Formula, Symmetry, System, Theory, Remark, Result
RuO4 adsorbed on amorphous InGaZnO4 with 6.9 OH per nm², -, "coverage 0.86 per nm², intact", r²SCAN+rVV10, "not checked against measurements; one small patch, and a learned potential made the glass; the surface is metastable, as it has a lower form", adsorbate binding energy Eb (more negative = stronger binding) -0.92 eV
Ti–O bond cleavage by H3PO4 in the titanium silicate cluster model Ti(OH)3-OSi(OH)3 in aqueous solution, -, "3 additional explicit water molecules, 1 M etchant, pathway in which the metal first binds the incoming group", ωB97M-V/SMD//B3LYP-D4, "this method missed its lab check; includes the metal's uptake of water; the metal may hold too few waters; forms with a further bridge, which can be much lower, were left out", Eel(product complex) − Eel(separated reactants) -72.5 kJ/mol
amorphous MoO3 with 4.1 OH per nm² (a model of molybdenum's native oxide), -, "MoCl5 adsorbed on a full inhibitor layer of butanethiol (bound by BuSH + OH* → C4H9S* + H2O; 4.1 per nm²), 1.46 nm² cell", transition-state theory on optB88-vdW//r²SCAN+rVV10, not checked against measurements; one patch of a glass that a learned potential made; with estimated vibrations, Arrhenius activation energy for molecular desorption (400 °C) 0.82 eV; log10 of the rate constant for non-dissociative desorption in s⁻¹ at 250 °C 8.6; log10 of the rate constant for non-dissociative desorption in s⁻¹ at 400 °C 10.4; log10 of the rate constant for non-dissociative desorption in s⁻¹ at 550 °C 11.5
quartz (silica), P3221, "Ir_i, spin magnetic moments of 0 and 1 μB in charge states -1 and -2, respectively, metastable in charge state -1", HSE06 + one-dimensional multiphonon theory, "the repulsion is overstated; such values missed their lab check badly, and real capture can be far faster", "σn (direct multiphonon, 300 K, q = -1) 4.3e-19 cm²; σn (direct multiphonon, 150 K, q = -1) 2.2e-20 cm²; σn (direct multiphonon, 450 K, q = -1) 1.6e-18 cm²; direct multiphonon electron capture coefficient at 300 K for the defect in charge state -1 7.2e-12 cm³/s; thermal activation energy of σn near 300 K, electron capture at q = -1 0.09 eV"